[PBEsol on HSE06 geometries] SiO₂/Si(110), Si vacancy (charge -2; 6.7 Å into the Si from the interface; nearest its centre are Si at 1.2 Å, Si at 2.1 Å and Si at 2.1 Å) in a stack (remark: atoms' shifts narrowly missed their lab check; one small model of the interface): defect-induced initial-state Si 2p core-level shift for one atom 1.2 Å from the defect center = 0.38 eV, mean defect-induced chemical shift of the silicon 2p binding energy (initial state, 2 atoms, lower-valued of 2 environments at 2.1 Å from the defect centre) = -0.68 eV, defect-induced initial-state Si 2p binding-energy shift for one atom 2.1 Å from the defect center (higher-valued of 2 site types at that distance) = -0.59 eV, initial-state Si 2p binding-energy shift caused by the defect (mean over 2 atoms 3.5 Å from the defect's centre, the 3rd highest in value of 3 sorts there) = -0.64 eV, defect-induced initial-state Si 2p binding-energy shift for one atom 3.5 Å from the defect center (2nd highest value among 3 site types at that distance) = -0.56 eV, defect-induced initial-state Si 2p binding-energy shift for one atom 3.5 Å from the defect center (highest value among 3 site types at that distance) = -0.45 eV